First-principles data

formula  case  functional  remark  result
Si₄₀O₇₀ model of amorphous SiOₓ with x = 1.75  reaction Si-O + NH3 → Si-NH2 + H-O of one molecule with one Si-O bond, one 1.61 Å bond taken as typical, in a 142° Si–O–Si linkage with 4 O on the attacked Si and 2 Si on the leaving-group O, on reaching the transition state  r²SCAN+rVV10  the glass is a bond-switching model  Bader charge of the attacked Si 3.22 e; Bader charge of the leaving O -1.52 e; Bader charge of the molecule's N -1.59 e; Bader charge of the transferred H 0.63 e
hydrogenated amorphous silicon carbide (SiC:H) with 42% H (modelled as Si40C44H60)  reaction Si-CH3 + HCl → Si-Cl + CH4 of one molecule with one Si-CH3 bond, at one 1.89 Å bond picked as typical, with the attacked Si bonded to 3 C and 1 Si, and the leaving C to 3 H and 1 Si at angles of 107°, 107° and 119° to the bond, with the molecule beside it, before it reacts  r²SCAN+rVV10  the glass is a bond-switching model  Bader charge of the attacked Si 2.01 e; Bader charge of the leaving C -0.69 e; Bader charge of the molecule's Cl -0.35 e; Bader charge of the transferred H 0.32 e
amorphous silicon oxycarbide with 9% C and no H (modelled as Si42C10O64)  reaction Si-O + H2 → Si-H + H-O of one molecule with one Si-O bond, at one 1.68 Å bond picked for a low product, with the attacked Si bonded to 3 O and 1 C, and the leaving O to 2 Si at an angle of 125° to the bond, at the transition state  r²SCAN+rVV10  the glass is a bond-switching model  Bader charge of the attacked Si 3.06 e; Bader charge of the leaving O -1.52 e; Bader charge of the molecule's attacking H -0.48 e; Bader charge of the transferred H 0.43 e
hydrogenated amorphous silicon carbonitride (SiCN:H) with 39% H (modelled as Si36N22C28H54)  reaction Si-N + NH3 → Si-NH2 + H-N of one molecule with one Si-N bond, at one 1.77 Å bond picked for a low transition state, with the attacked Si bonded to 3 N and 1 C, and the leaving N to 3 Si at angles of 118° and 122° to the bond, with the molecule beside it, before it reacts  r²SCAN+rVV10  the glass is a bond-switching model  Bader charge of the attacked Si 3.03 e; Bader charge of the leaving N -2.31 e; Bader charge of the molecule's N -1.19 e; Bader charge of the transferred H 0.39 e
amorphous Si₂N₂O network  reaction Si-O + HCl → Si-Cl + H-O of one molecule with one Si-O bond, TS, one typical site with d(Si–O) = 1.64 Å and ∠Si–O–Si = 126° before reaction, attacked Si bound to 1 O + 3 N, leaving O to 2 Si  r²SCAN+rVV10  a learned potential made the glass  Bader charge of the attacked Si 2.97 e; Bader charge of the leaving O -1.46 e; Bader charge of the molecule's Cl -0.73 e; Bader charge of the transferred H 0.64 e
OSG (SiCOH) with two methyl groups per three Si atoms (modeled as Si₂₇C₁₈O₄₅H₅₄)  reaction Si-O + H2O → Si-OH + H-O of one molecule with one Si-O bond, state: before adding the molecule, site: one bond picked for low ETS, r = 1.61 Å, attacked Si coordination: 4 O, leaving O coordination: 2 Si at 133° to the bond  r²SCAN+rVV10  the glass is a bond-switching model  Bader charge of the attacked Si 3.27 e; Bader charge of the leaving O -1.63 e
Si₃₀C₁₀O₅₅H₃₀ supercell representing OSG (SiCOH) with 1 terminal methyl per 3 Si  reaction Si-CH3 + HF → Si-F + CH4 of one molecule with one Si-CH3 bond, molecule alongside but not yet reacted, at one 1.84 Å bond between the attacked Si (bonded to 3 O, 1 C) and the leaving C (bonded to 3 H, 1 Si, at 110°, 111° and 112° to the bond), selected for its low transition state  r²SCAN+rVV10  the glass is a bond-switching model  Bader charge of the attacked Si 3.15 e; Bader charge of the leaving C -0.81 e; Bader charge of the molecule's F -0.80 e; Bader charge of the transferred H 0.75 e
amorphous Si₃₆O₇₅H₆ cell representing SiO₂ with one OH per six silicon atoms  reaction Si-O + NH3 → Si-NH2 + H-O of one molecule with one Si-O bond, before reaction, molecule adjacent to a single bond of length 1.64 Å selected for low TS energy, target Si bound to 4 O, departing O bound to 2 Si with a bond angle of 120°  r²SCAN+rVV10  the glass is a bond-switching model  Bader charge of the attacked Si 3.25 e; Bader charge of the leaving O -1.63 e; Bader charge of the molecule's N -1.39 e; Bader charge of the transferred H 0.47 e
SiN:H (amorphous, H content 20 at.%, model Si₄₄N₆₂H₂₆)  reaction Si-N + H2 → Si-H + H-N of one molecule with one Si-N bond, molecule still intact beside one typical 1.8 Å bond, original first shell of the target Si: 4 N, of the leaving N: 3 Si at 113° and 140° to the bond  r²SCAN+rVV10  the glass is a bond-switching model  Bader charge of the attacked Si 3.08 e; Bader charge of the leaving N -2.30 e; Bader charge of the molecule's attacking H 0.00 e; Bader charge of the transferred H -0.01 e
carbon-doped oxide (SiCOH) with one CH3 per Si (amorphous Si₂₂C₂₂O₃₃H₆₆ model)  reaction Si-CH3 + HCl → Si-Cl + CH4 of one molecule with one Si-CH3 bond, after reaction at one Si–C bond (1.84 Å) chosen for its low-lying transition state, where the attacked Si had 3 O and 1 C neighbors and the leaving C had 3 H and 1 Si, at 111°, 111° and 112° to the bond  r²SCAN+rVV10  the glass is a bond-switching model  Bader charge of the attacked Si 3.18 e; Bader charge of the molecule's Cl -0.77 e
Si₂₈B₂₄N₅₄C₈H₁₀ model of amorphous SiBCN with 8 at.% hydrogen  reaction Si-C + HF → Si-F + H-C of one molecule with one Si-C bond, at one 1.77 Å bond picked for a low product, with the attacked Si bonded to 2 N and 1 C, and the leaving C to 1 B and 2 Si at angles of 110° and 117° to the bond, in the product  r²SCAN+rVV10  the glass is a bond-switching model; other bonds change too; the molecule splits at another bond first; the attacked bond doesn't fully break  Bader charge of the attacked Si 3.05 e; Bader charge of the leaving C -2.08 e; Bader charge of the molecule's F -0.87 e; Bader charge of the transferred H 0.05 e
hydrogenated amorphous silicon, with 10% H (modelled as H12Si108)  reaction Si-H + HF → Si-F + H2 of one molecule with one Si-H bond, at one 1.49 Å bond picked for a low transition state, with the attacked Si bonded to H at 1.49, H at 1.49, Si at 2.30 and Si at 2.30 Å, and the leaving H to Si at 1.49 Å, the 1st of 2 such, with the molecule beside it, before it reacts  r²SCAN+rVV10  a learned potential made the glass  Bader charge of the attacked Si 1.43 e; Bader charge of the leaving H -0.65 e; Bader charge of the molecule's F -0.78 e; Bader charge of the transferred H 0.73 e
amorphous Hf₂Si₂O₅N₂ network  reaction Si-N + NH3 → Si-NH2 + H-N of one molecule with one Si-N bond, at one 1.69 Å bond picked as typical, with the attacked Si bonded to 2 O and 2 N, and the leaving N to 3 Si at angles of 120° and 151° to the bond, with the molecule beside it, before it reacts  r²SCAN+rVV10  a learned potential made the glass; other bonds change too  Bader charge of the attacked Si 3.16 e; Bader charge of the leaving N -2.33 e; Bader charge of the molecule's N -1.30 e; Bader charge of the transferred H 0.43 e
CH₂-bridged OSG (SiCOH) with CH₂ at 25% of the bridging sites (modeled as Si₃₂C₁₆O₄₈H₃₂)  reaction Si-C + H2O → Si-OH + H-C of one molecule with one Si-C bond, after reaction at one Si–C bond (1.86 Å) chosen for its low-lying transition state, where the attacked Si had 3 O and 1 C neighbors and the leaving C had 2 H and 2 Si, at 110°, 110° and 112° to the bond  r²SCAN+rVV10  the glass is a bond-switching model  Bader charge of the attacked Si 3.25 e; Bader charge of the leaving C -0.77 e; Bader charge of the molecule's O -1.47 e; Bader charge of the transferred H 0.02 e
Si₄₀O₄₀N₁₈C₁₀H₁₄ model of amorphous SiOCN with 11 at.% hydrogen  reaction Si-N + HCl → Si-Cl + H-N of one molecule with one Si-N bond, at one 1.75 Å bond picked for a low product, with the attacked Si bonded to 2 O and 2 N, and the leaving N to 3 Si at angles of 125° and 126° to the bond, with the molecule beside it, before it reacts  r²SCAN+rVV10  the glass is a bond-switching model  Bader charge of the attacked Si 3.18 e; Bader charge of the leaving N -2.29 e; Bader charge of the molecule's Cl -0.34 e; Bader charge of the transferred H 0.35 e
fluorosilicate glass (SiOF) with 7% F (modelled as Si36F8O68)  reaction Si-F + HBr → Si-Br + HF of one molecule with one Si-F bond, at one 1.58 Å bond picked as typical, with the attacked Si bonded to F at 1.58, O at 1.60, O at 1.60 and O at 1.63 Å, and the leaving F to 1 Si, with the molecule beside it, before it reacts  r²SCAN+rVV10  the glass is a bond-switching model  Bader charge of the attacked Si 3.27 e; Bader charge of the leaving F -0.85 e; Bader charge of the molecule's Br -0.15 e; Bader charge of the transferred H 0.19 e